Calculated properties

r2SCAN meta-GGA gives KAuCO3 (Ibca) an effective hole mass parallel to b of 0.46 m₀, a mh* (∥ a) of 3.8 m₀ and a hole eff. mass (c direction) of 29 m₀.
r2SCAN+rVV10 predicts that Rb2CeSnS4 (P2/m, #10) has a m* of holes at 4° from the a-axis of 0.53 m₀, an effective hole mass parallel to b of 2.4 m₀ and a mh* (4° from c*) of 6.8 m₀.